α-cristobalite SiO2(101) with a single-silanol density of 4.9 nm⁻², band of the Si-O stretch of OH bonded to Si (mixed with the motion of the slab's own bonds; bend of OH bonded to Si; the higher in wavenumber of 2 such; 2 modes per cell) at the reacting site before the step O-MoCl4* + SiH4 → O-MoHCl3* + SiH3Cl (earlier: MoCl5 binds at O-H and loses Cl as HCl), cell area 1.6 nm² by rev-vdW-DF2 (remark: not checked against measurements) => IR intensity per cell from the dynamic dipole normal to the surface 12 km/mol